First-principles data

In3AlN4 (indium aluminum nitride) in #8 (same cell size and shape as Ga3AlN4) was studied in HSE, where its mean distance to the nearest neighbour equals 1.717 Å and its mean distance from the In site to its 3 nearest neighbours equals 2.072 Å.
InGa3P2As2 in #160 (+3.38% shear deformation between [0001] and [1-100]) was studied in HSE, where its mean distance to the nearest neighbour equals 2.428 Å, its shortest distance from P to its first shell of neighbours equals 2.370 Å and its longest distance from P to its first shell of neighbours equals 2.550 Å.